Computed values

Within r2SCAN+rVV10, Sn incorporated on the Cd sublattice in Mg$_{3}$CdTe$_{4}$ (space group P$\bar{4}$3m) (ordered alloy) is found to have a net atomic charge of Sn from Bader analysis, defect charge state +2 of 0.89 e, a net atomic charge of Sn from Bader analysis, defect charge state +1 of 0.77 e and a net atomic charge of Sn from Bader analysis, defect charge state 0 of 0.71 e.
Sn incorporated on the Al sublattice in Ga$_{3}$AlP$_{4}$ (space group P$\bar{4}$3m) (ordered alloy) was studied in r²SCAN, where its net atomic charge of Sn from Bader analysis, defect charge state +1 equals 1.07 e.
Within r2SCAN+rVV10, a top Sn atom (originally bonded to 5 O and 1 F) carrying 1 NH2 (the surface has 1 F fewer) on fluorinated rutile SnO$_{2}$(110) surface with F coverage of 9.3 nm⁻² (surface area of 1.29 nm² per cell) (remark: a state may be metastable; sensitive to the slab's thickness) is found to have a QTAIM charge of the Sn atom of 2.49 e, a total Bader charge on the ligands of -0.40 e, an outward movement of the Sn atom of 0.08 Å, a shortest tin–surface bond length of 2.11 Å and a number of unbroken bonds between the Sn atom and the surface of 5.